Simulation summary

| formula | space group | system | method | remark | result |
|---|---|---|---|---|---|
| TiSi2 | Fddd | Ta on Ti's site | PBEsol on r²SCAN geometries | not checked against measurements | solution energy (against bulk Ta and bulk Ti) 0.16 eV |
| hexagonal osmium | P63/mmc | substitutional aluminum atom (AlOs) | optB86b-vdW on r²SCAN geometries | not checked against measurements | solution energy (against bulk Al) -0.06 eV |